compound & space group & system & functional & nearest H–Ir separation [angstrom] \\
\hline
iridium (Ir) & Fm-3m & Ti_Ir-H_i pair, 108-site supercell, pair separation 3.37 Å, 3 common host neighbors, H coordinated by 6 Ir & DFT-r2SCAN & 1.94 \\